Simulation summary

compound, space group, case, theory, remark, result
monoclinic HfO2, P21/c, "interstitial C, charge +3, spin 1/2, about C1 symmetry, nucleus: Hf with 7 O at 2.01 to 2.33 Å, 4.52 Å from the atom with the most spin", HSE06 hybrid DFT, this charge is never the stable one; the isotropic part lacks core polarization, ¹⁷⁷Hf principal hyperfine coupling constant (smallest in magnitude) 11.2 MHz; ¹⁷⁷Hf principal hyperfine coupling constant (middle by magnitude) 11.3 MHz; ¹⁷⁷Hf HFC principal value Aii (greatest in magnitude) 14.1 MHz
amorphous gallium zinc oxide (Ga:Zn = 1:1 in atomic ratio) with interstitial hydrogen, -, 162-atom model no. 2, HSE06 (relaxed in HSE06) + transition-state theory with r2SCAN prefactors, "a learned potential made the glass; the activation energy is too high, to judge by measurements", "common logarithm of the defect's effective diffusion coefficient in cm² s⁻¹, 100 °C, EF = EC, trapping at charge -1 included -16.7; common logarithm of the defect's effective diffusion coefficient in cm² s⁻¹, 200 °C, EF = EC, trapping at charge -1 included -13.6; common logarithm of the defect's effective diffusion coefficient in cm² s⁻¹, 300 °C, EF = EC, trapping at charge -1 included -11.5; common logarithm of the defect's effective diffusion coefficient in cm² s⁻¹, 400 °C, EF = EC, trapping at charge -1 included -10.0"